DFT results

1. reaction SbH₂F(g) + e⁻ → SbH₂⁺(g) + F(g) + 2e⁻: B2GP-PLYP-D3(BJ)//ωB97X-D3(BJ) (remark: not checked against measurements) minimum energy thermochemically required for the reaction at 0 K 12.91 eV
2. wurtzite AlN in P63mc, As on Al's site, charge -1, spin 1/2, about Cs symmetry, nucleus: Al with 4 N at 1.82 to 1.91 Å, 3.43 Å from the atom with the most spin: DD-PBE0 on HSE06 geometries (remark: this charge is never the stable one; the isotropic part lacks core polarization) isotropic component of the aluminum-27 hyperfine interaction -6.18 MHz, ²⁷Al anisotropic hyperfine constant b (A∥ = a + 2b) 1.05 MHz